First-principles data

Mo4NbTa2Ti (R-3m, no. 166), (11-20) slab, 9.0 Å thick by r²SCAN → electronic density of states near the Fermi level (within about 0.2 eV) 0.912 states/eV per atom
WIr2In (P4/mmm), (110) surface, 16.1 Å film by HSE12 → electronic density of states near the Fermi level (within about 0.2 eV) 0.343 states/eV per atom
Ru2Si4Zr3 (C2/m, no. 12), (0 1 0) slab, 6.0 Å thick by HSE → electronic density of states near the Fermi level (within about 0.2 eV) 0.495 states/eV per atom
AuCoIn2Sb2, (11-20) slab, with a thickness of about 9 Å, orientation given in the ordered crystal's own axes by HSE → electronic density of states near the Fermi level (within about 0.2 eV) 0.391 states/eV per atom
Al2OY4, (100) slab, with a thickness of about 11 Å, orientation given in the ordered crystal's own axes by r²SCAN → electronic density of states near the Fermi level (within about 0.2 eV) 0.724 states/eV per atom
Cu2Sr2Zn (Immm, no. 71), (1 0 0) slab, 6.3 Å thick by r²SCAN → electronic density of states near the Fermi level (within about 0.2 eV) 0.635 states/eV per atom
FeZn2 (Cmcm, no. 63), (0 0 1) slab, 12.6 Å thick by GGA-PBEsol → electronic density of states near the Fermi level (within about 0.2 eV) 0.568 states/eV per atom, electron spin polarization in an energy window around EF -40.88 %, max. atomic spin moment ms 2.481 Bohr magnetons
Ti2NbMoC4 (R-3m), (11-20) surface, 4.6 Å film by GGA-PBEsol → electronic density of states near the Fermi level (within about 0.2 eV) 0.527 states/eV per atom
Ca2AuGa (Fm-3m) by GGA-PBEsol → electronic density of states near the Fermi level (within about 0.2 eV) 0.568 states/eV per atom, ⟨vF⟩ 7.616 10⁵ m/s, G_VRH 24.49 GPa, E_VRH 63.21 GPa, C11 67.13 GPa, C12 41.87 GPa
Al2AuZr2 (P4/mbm, no. 127) by HISS+SOC → electronic density of states near the Fermi level (within about 0.2 eV) 0.209 states/eV per atom
MgScZr2 (P4mm, no. 99), (1 1 0) slab, 11.1 Å thick by HSE → electronic density of states near the Fermi level (within about 0.2 eV) 1.154 states/eV per atom
Fe2IrRh6 (C2/m) by EV93 → electronic density of states near the Fermi level (within about 0.2 eV) 1.259 states/eV per atom, electron spin polarization in an energy window around EF 21.51 %, max. atomic spin moment ms 2.943 Bohr magnetons
CoMnSe2 (P-4m2, no. 115), isolated sheet, 4 monolayers by rVV10 (remark: doubtful) → electronic density of states near the Fermi level (within about 0.2 eV) 0.941 states/eV per atom, electron spin polarization in an energy window around EF -7.50 %, max. atomic spin moment ms 2.548 Bohr magnetons
NiSi (P4/mmm, no. 123) by r²SCAN → electronic density of states near the Fermi level (within about 0.2 eV) 0.381 states/eV per atom, ⟨vF⟩ 4.409 10⁵ m/s
SrNiSi2, (11-20) film, about 10 Å thick (on the ordered crystal's own axes), with Ir for the outermost Ni by HSEsol → electronic density of states near the Fermi level (within about 0.2 eV) 0.337 states/eV per atom
CuPt2Ti (P4/mmm, no. 123), (1 1 0) slab, 4.6 Å thick by HSE → electronic density of states near the Fermi level (within about 0.2 eV) 0.302 states/eV per atom